{"formula": "(100) facet of LiF", "case": "reaction Li* + F* + C2H6(g) → Li vacancy + Li(C2H5)(g) + HF(g) at a top Li atom (originally bonded to 5 F), 1.18 nm² cell", "xc": "rev-vdW-DF2//r2SCAN+rVV10", "remark": "r2SCAN+rVV10 missed its lab check on which materials etch", "overall energy of reaction per atom etched [eV]": 6.59}
{"formula": "CoCl2 bulk", "sg": "R-3m", "case": "etch reaction CoCl2(s) + 2 Hacac(g) → Co(acac)2(g) + 2 HCl(g)", "xc": "HSE06-D3(BJ)//r2SCAN+rVV10", "remark": "only r2SCAN+rVV10 has a lab check's verdict; another spin state is close in energy", "overall energy of reaction per atom etched [eV]": 1.90}